| formula | symmetry | theory | cohesive energy correction ΔE_coh from diffusion quantum Monte Carlo [eV per atom] |
|---|---|---|---|
| tetragonal BrFK | I4/mmm | diffusion Monte Carlo on cohesion (with LDA's fixed nodes, against r2SCAN+rVV10) | -0.07 |
| anti-Ruddlesden-Popper OSb₂Sr₄ | - | diffusion Monte Carlo on cohesion (with LDA's fixed nodes, against r2SCAN+rVV10) | -0.27 |